DFT results

YCoWO6 in Pna21 by r2SCAN+rVV10 -> magnetic moment 0.00 μ_B/atom
half-Heusler HfIrSb by r2SCAN+rVV10 -> atomic volume 20.6 Å3/atom
Mg2Pt3O8 in R-3m, no. 166 by DFT-r2SCAN -> calculated smallest valence-to-conduction band separation at the same k-point 0.78 eV
BaBi3O4SeI in P4/nmm, no. 129 by DFT-r2SCAN -> density 7.89 g/cm3, energy relative to competing phases 39 meV/atom, cohesive energy of the solid 3.88 eV per atom